Crystal & Symmetry & Method & Remark & ω$_{max}$(Γ) [cm⁻¹] \\
\hline
LiRh2Al & Fm-3m & LDA & without LO-TO splitting & 472 \\
Rh6ZnGaSn4 & P6/mmm & r2SCAN & without LO-TO splitting & 297 \\